First-principles data

## single niobium adatom on the (111) surface of TiN with a full monolayer of oxygen where the next nitrogen layer would be
r2SCAN+rVV10 results
remark: an idealized termination
shortest distance to an O atom at the transition state of the lowest-barrier hop: 1.99 Å
adatom z coordinate at the saddle point of the easiest hop, with the clean surface's topmost atom at z = 0: 1.35 Å
Bader charge at the transition state of the lowest-barrier hop: 1.45 e
adatom local spin magnetic moment, magnitude, by Hirshfeld analysis at the saddle of the minimum-barrier hop: 2.30 Bohr magnetons